cubic perovskite CaCsF$_{3}$ by PBE -> cell volume per atom 19 Å³/atom
Al$_{2}$GaSb$_{3}$ [P3m1], 3 GPa by PET-OMat-S (machine-learned potential) (remark: without LO-TO splitting) -> highest phonon wavenumber at q = 0 (without LO–TO splitting) 336 cm-1
AgGaS$_{2}$ [P$\bar{4}$m2] by WC (remark: doubtful: it includes the strain energy of another functional's geometry) -> enthalpy of formation -0.5 eV atom⁻¹; vs experiment: AgGaS2 (I-42d): formation enthalpy -302.8 kJ/mol (298 K, EMF)
InN$_{5}$Sc$_{2}$Y$_{2}$ [R3m] by r2SCAN -> theoretical band gap 1.0 eV